First-principles data

Within TM, rhombohedral KNbO3 (R3m) (-1.5% uniaxial strain along [1-100]) is found to have a strain energy Es of 1.679 meV atom⁻¹ and a uniaxial tensile stress (negative in compression) of -2.500 GPa.
Within Stillinger-Weber (force field), ordered CdS0.5Te0.5 (No. 115) (+3.6% uniaxial strain along [100], other dimensions held) is found to have a strain energy Es of 9.406 meV atom⁻¹ and a uniaxial tensile stress (negative in compression) of 2.873 GPa.
Within PET-MAD-S 1.6 (machine-learned potential), chalcostibite CuSbS2 (-1% biaxial strain in the (001) plane) is found to have a strain energy Es of 1.246 meV atom⁻¹ and an avg. in-plane stress (+ = tension) of -0.963 GPa.
Within GGA-PBEsol, KAlSiO4 (I-4) (+3.6% biaxial strain in the (110) plane) is found to have a strain energy Es of 12.29 meV atom⁻¹ and an avg. in-plane stress (+ = tension) of 3.447 GPa.
Within vdW-DF2, SrZn2O3 (No. 71) (-4.5% biaxial strain in the (001) plane, other dimensions held) is found to have a strain energy Es of 48.49 meV atom⁻¹ and an avg. in-plane stress (+ = tension) of -13.93 GPa.
Ga3BP4 (P-4m2) (+1.5% biaxial strain in the (001) plane) was studied in GGA-PBEsol, where its strain energy Es equals 4.153 meV atom⁻¹ and its avg. in-plane stress (+ = tension) equals 2.451 GPa.
Within HISS+SOC, CdGa4Bi4Te (No. 160) (+1.5% biaxial strain in the (11-20) plane) is found to have a strain energy Es of 4.255 meV atom⁻¹ and an avg. in-plane stress (+ = tension) of 1.357 GPa.
Y2Se3 (No. 12) (-1.5% biaxial strain in the (001) plane) was studied in GGA-PBEsol, where its strain energy Es equals 3.614 meV atom⁻¹ and its avg. in-plane stress (+ = tension) equals -1.422 GPa.
Within GGA-PBEsol, Al5N2P2Sb (No. 160) (+1.5% uniaxial strain along [11-20]) is found to have a strain energy Es of 1.435 meV atom⁻¹ and a uniaxial tensile stress (negative in compression) of 1.736 GPa.
Within Tersoff (force field), ordered Ge0.25Si0.75 (No. 51) (+2% uniaxial strain along [100], other dimensions held) is found to have a strain energy Es of 4.357 meV atom⁻¹ and a uniaxial tensile stress (negative in compression) of 3.356 GPa.
GaAl2P2As (No. 156) (+2% uniaxial strain along [11-20]) was studied in GFN1-xTB (tight binding), where its strain energy Es equals 2.360 meV atom⁻¹ and its uniaxial tensile stress (negative in compression) equals 1.710 GPa.
Na3LiSr2O4 (Cm) (+2% biaxial strain in the (100) plane) was studied in r²SCAN, where its strain energy Es equals 4.483 meV atom⁻¹ and its avg. in-plane stress (+ = tension) equals 2.383 GPa.
SnGe4SSe4 (No. 160) (-3% uniaxial strain along [0001]) was studied in r²SCAN, where its strain energy Es equals 1.115 meV atom⁻¹ and its uniaxial tensile stress (negative in compression) equals -0.548 GPa.
Within r²SCAN, SrCO3 (No. 160) (+1% uniaxial strain along [1-100]) is found to have a strain energy Es of 0.492 meV atom⁻¹ and a uniaxial tensile stress (negative in compression) of 1.228 GPa.
Within LDA, In2AlP2As (No. 119) (-1.6% biaxial strain in the (001) plane) is found to have a strain energy Es of 3.895 meV atom⁻¹ and an avg. in-plane stress (+ = tension) of -1.651 GPa.
Within SevenNet-l3i5 (machine-learned potential), InGa2N2As (No. 156) (+2.4% biaxial strain in the (10-10) plane) is found to have a strain energy Es of 8.678 meV atom⁻¹ and an avg. in-plane stress (+ = tension) of 3.377 GPa.